| Crystal | Symmetry | Theory | Result |
|---|---|---|---|
| TiNbAl2 | P4/mmm | r2SCAN | resistivity times mean free path along worst axis 11.2 ×10⁻¹⁶ Ω m² |
| monoclinic Ga4 Mg2 Y1 | C2/c | r2SCAN | states at the Fermi level per eV per atom of its element (Y 4d) 0.75; states at the Fermi level per eV per atom of its element (Ga 4s) 0.077; states at the Fermi level per eV per atom of its element (Ga 4p) 0.38 |